Calculated properties

Calculations on FrK$_{2}$NbO$_{4}$(100) in No. 121 (film thickness 6.5 Å) with DFT-HSE06 yield a mean distance to the closest neighbouring atom of 2.170 angstrom, a slab thickness between the outermost nuclei of 4.882 angstrom and a smallest interatomic separation of 1.823 angstrom.

Calculations on the (100) surface of zircon-type LuVO4 in I41/amd (10.5 Å film) with DFT-HSE06 yield a mean distance to the closest neighbouring atom of 1.779 angstrom, a slab thickness between the outermost nuclei of 9.522 angstrom and a smallest interatomic separation of 1.642 angstrom.

Calculations on the (110) surface of SrMg3Cu in P21/m (8.1 Å film) with DFT-r2SCAN yield a mean distance to the closest neighbouring atom of 2.801 angstrom, a slab thickness between the outermost nuclei of 6.845 angstrom and a smallest interatomic separation of 2.620 angstrom.

Calculations on Fr$_{2}$TeS$_{2}$(110) in No. 36 (film thickness 19.2 Å) with DFT-HSE06 yield a mean distance to the closest neighbouring atom of 2.883 angstrom, a slab thickness between the outermost nuclei of 18.88 angstrom and a smallest interatomic separation of 2.373 angstrom.

Calculations on TaPt$_{3}$Ni(001) in No. 15 (film thickness 4.4 Å) with DFT-r2SCAN yield a mean distance to the closest neighbouring atom of 2.549 angstrom, a slab thickness between the outermost nuclei of 3.040 angstrom and a smallest interatomic separation of 2.500 angstrom.

Calculations on InAl$_{4}$Sb$_{5}$(100) in No. 82 (film thickness 19.7 Å) with DFT-PBEsol yield a mean distance to the closest neighbouring atom of 2.692 angstrom, a slab thickness between the outermost nuclei of 18.67 angstrom and a smallest interatomic separation of 2.636 angstrom.

With DFT-r2SCAN, we obtain for La$_{2}$Sc$_{4}$Ge$_{3}$O$_{2}$(101) in No. 139 (film thickness 8.4 Å) a mean distance to the closest neighbouring atom of 2.411 angstrom, a slab thickness between the outermost nuclei of 7.690 angstrom and a smallest interatomic separation of 2.156 angstrom.

With DFT-r2SCAN, we obtain for Sr$_{2}$AgBi(110) in No. 225 (film thickness 8.4 Å) a mean distance to the closest neighbouring atom of 3.396 angstrom, a slab thickness between the outermost nuclei of 5.775 angstrom and a smallest interatomic separation of 3.334 angstrom.

Calculations on the (101) surface of CrRu5Al4 in P4/mmm (11.6 Å film) with DFT-r2SCAN (remark: doubtful) yield a mean distance to the closest neighbouring atom of 2.509 angstrom, a slab thickness between the outermost nuclei of 10.74 angstrom and a smallest interatomic separation of 2.424 angstrom.

Calculations on BaSr$_{8}$Ca$_{4}$(100) in No. 87 (film thickness 7.4 Å) with DFT-r2SCAN yield a mean distance to the closest neighbouring atom of 4.036 angstrom, a slab thickness between the outermost nuclei of 6.830 angstrom and a smallest interatomic separation of 3.988 angstrom.

With DFT-r2SCAN, we obtain for the (10-10) surface of Ti3Co2Ga3 in P-62m (5.7 Å film) a mean distance to the closest neighbouring atom of 2.420 angstrom, a slab thickness between the outermost nuclei of 4.436 angstrom and a smallest interatomic separation of 2.351 angstrom.

With DFT-PBEsol, we obtain for the (110) surface of Fe5Co3PdNi in P4mm (5.7 Å film) a mean distance to the closest neighbouring atom of 2.391 angstrom, a slab thickness between the outermost nuclei of 4.056 angstrom and a smallest interatomic separation of 2.325 angstrom.